Crystal, Space group, Method, Mean electron effective mass [m_e]
Ba3SnTi2O9, P4/mmm, DFT (PBE), 0.67